With r2SCAN, we obtain for Sr2RhPuO6 (P21/c) a magnitude of the Pu spin magnetic moment with spin-orbit coupling of 2.63 Bohr magnetons and a total spin magnetic moment with spin-orbit coupling of 2.86 μB per formula unit.